Computed values

Compound	Symmetry	Case	Theory	Remark	Result
NbTi₂AlB	P4/mmm	-	DFT-HSE06	-	density of states within about 0.2 eV of the Fermi energy 0.433 states/eV per atom; G_Hill 104.5 GPa; Young's modulus (Voigt–Reuss–Hill average) 256.9 GPa; second-order elastic constant C11 341.2 GPa; second-order elastic constant C12 48.53 GPa; second-order elastic constant C13 68.76 GPa
ordered In₂S₀.₅Se₀.₅	C2/m	(001) in-plane biaxial strain of +2%	DFT-PBEsol	-	density of states within about 0.2 eV of the Fermi energy 0.314 states/eV per atom; strain energy E_s 1.891 meV per atom; mean biaxial stress (tension positive) 0.558 GPa
AgNi₂Cu₃	P6/mmm	-	vdW-DF3-opt2	-	density of states within about 0.2 eV of the Fermi energy 0.645 states/eV per atom
Mn₆InGaC₂	Fm3̄m	uniaxial [001] strain of +1%	AM05	-	density of states within about 0.2 eV of the Fermi energy 1.076 states/eV per atom; spin polarization around the Fermi energy -10.67 %; largest single-site spin moment (m_max) 2.787 μB
TiMo₂Si₆	C222	-	DFT (LDA)	-	density of states within about 0.2 eV of the Fermi energy 0.371 states/eV per atom
L11 PtPd	-	-	DFT-HSE06	-	density of states within about 0.2 eV of the Fermi energy 1.044 states/eV per atom; avg. Fermi velocity v_F 5.613 10⁵ m/s
manganese diselenide	P6₃/mmc	-	BEEF-vdW	not the ground state; doubtful	density of states within about 0.2 eV of the Fermi energy 0.433 states/eV per atom
LaGa₂Ge₂	P3̄m1	-	DFT-PBEsol	-	density of states within about 0.2 eV of the Fermi energy 0.391 states/eV per atom; unscreened plasma energy averaged over polarisation directions 4.202 eV; bare in-plane plasma frequency ω_p,ab 4.824 eV; c-axis Drude plasma frequency 2.534 eV; orientation-averaged ρλ product 18.82 10⁻¹⁶ Ω m²; in-plane ρ_0 × λ (⊥ c) 14.85 10⁻¹⁶ Ω m²
TiIrSi	P-62m	-	optB88-vdW	-	density of states within about 0.2 eV of the Fermi energy 0.744 states/eV per atom
IrNiCu	P3m1	-	optB88-vdW	-	density of states within about 0.2 eV of the Fermi energy 1.256 states/eV per atom; avg. Fermi velocity v_F 2.665 10⁵ m/s; spin polarization around the Fermi energy -13.41 %; largest single-site spin moment (m_max) 0.445 μB
Ta3Sn	Pm-3n	-1.5% uniaxial strain along [111], other dimensions held	DFT (LDA)	-	density of states within about 0.2 eV of the Fermi energy 1.087 states/eV per atom
Pt₃Cd	Cmmm	-	r²SCAN-L	-	density of states within about 0.2 eV of the Fermi energy 0.811 states/eV per atom; avg. Fermi velocity v_F 4.569 10⁵ m/s
PbGe2	I41/amd	-	r²SCAN+SOC	-	density of states within about 0.2 eV of the Fermi energy 0.127 states/eV per atom
CoCu₅	Cmmm	-	PBEsol+SOC	-	density of states within about 0.2 eV of the Fermi energy 0.848 states/eV per atom; largest single-site spin moment (m_max) 1.302 μB; maximum on-site orbital magnetic moment (absolute value) 0.157 μB
CaZr2Ir2	I4/mmm	-	rev-vdW-DF2	-	density of states within about 0.2 eV of the Fermi energy 0.720 states/eV per atom
WCo	Pmma	(001) in-plane biaxial strain of -0.75%	DFT-r2SCAN	-	density of states within about 0.2 eV of the Fermi energy 0.815 states/eV per atom; avg. Fermi velocity v_F 4.013 10⁵ m/s; strain energy E_s 2.632 meV per atom; mean biaxial stress (tension positive) -4.459 GPa
AuPbBi	F4̄3m	keeping the AuSnBi lattice	DFT (LDA)	-	density of states within about 0.2 eV of the Fermi energy 0.384 states/eV per atom; avg. Fermi velocity v_F 8.490 10⁵ m/s
Ti₂CoIr₃	R3̄m	-	DFT-PBEsol	-	density of states within about 0.2 eV of the Fermi energy 1.293 states/eV per atom; G_Hill 125.6 GPa; Young's modulus (Voigt–Reuss–Hill average) 325.2 GPa; second-order elastic constant C11 475.3 GPa; second-order elastic constant C12 196.2 GPa; second-order elastic constant C13 147.9 GPa
WNiB	Cmcm	keeping the TaNiB lattice	DFT-r2SCAN	-	density of states within about 0.2 eV of the Fermi energy 0.497 states/eV per atom; unscreened plasma energy averaged over polarisation directions 4.841 eV; orientation-averaged ρλ product 10.36 10⁻¹⁶ Ω m²
Co₂IrZn	P4/mmm	-	AM05	-	density of states within about 0.2 eV of the Fermi energy 1.651 states/eV per atom; avg. Fermi velocity v_F 1.977 10⁵ m/s; spin polarization around the Fermi energy -70.67 %; largest single-site spin moment (m_max) 1.732 μB
TiPtZn	P4mm	-	DFT-r2SCAN	-	density of states within about 0.2 eV of the Fermi energy 0.773 states/eV per atom; unscreened plasma energy averaged over polarisation directions 4.341 eV; bare in-plane plasma frequency ω_p,ab 4.610 eV; c-axis Drude plasma frequency 3.746 eV; orientation-averaged ρλ product 10.43 10⁻¹⁶ Ω m²; in-plane ρ_0 × λ (⊥ c) 8.864 10⁻¹⁶ Ω m²
Cu₃S₂	R32	-	HISS	-	density of states within about 0.2 eV of the Fermi energy 0.735 states/eV per atom
Ru₃Pt	Pm3̄m	-	DFT-r2SCAN	-	density of states within about 0.2 eV of the Fermi energy 0.972 states/eV per atom; avg. Fermi velocity v_F 6.295 10⁵ m/s
ScMnCo₄	F4̄3m	-	LDA+U	-	density of states within about 0.2 eV of the Fermi energy 1.340 states/eV per atom; spin polarization around the Fermi energy -23.05 %; largest single-site spin moment (m_max) 3.165 μB
RhNiCuSn	F4̄3m	keeping the RhNiCuGa lattice	DFT-PBEsol	doubtful	density of states within about 0.2 eV of the Fermi energy 0.531 states/eV per atom; largest single-site spin moment (m_max) 0.000 μB
AuPd2Al4	Cmmm	-	r²SCAN+SOC	-	density of states within about 0.2 eV of the Fermi energy 0.264 states/eV per atom
LaIrPt	Imma	-	DFT-HSE06	-	density of states within about 0.2 eV of the Fermi energy 0.530 states/eV per atom
ZrV₃B₄	Pmm2	keeping the ZrTa₃B₄ lattice	DFT-PBEsol	-	density of states within about 0.2 eV of the Fermi energy 0.441 states/eV per atom
CsRbHg2Bi2	P4mm	-	HISS+SOC	-	density of states within about 0.2 eV of the Fermi energy 0.156 states/eV per atom
RbCoSe2	I-4m2	-	DFT (LDA)	-	density of states within about 0.2 eV of the Fermi energy 0.882 states/eV per atom
Pt2Mo-type VNi2	Immm	-0.8% biaxial strain in the (010) plane	OFR2	-	density of states within about 0.2 eV of the Fermi energy 0.841 states/eV per atom; avg. Fermi velocity v_F 3.580 10⁵ m/s
ScZr4TaSi4	P4/m	-	rev-vdW-DF2	-	density of states within about 0.2 eV of the Fermi energy 0.795 states/eV per atom